First-principles data

BaSrTi2O6 (I4mm), -2.4% biaxial strain in the (001) plane by rigid-ion Morse (force field) (remark: doubtful) => E_strained − E_unstrained 11.13 meV atom⁻¹, average of the two in-plane principal stresses (tension taken as positive) -6.212 GPa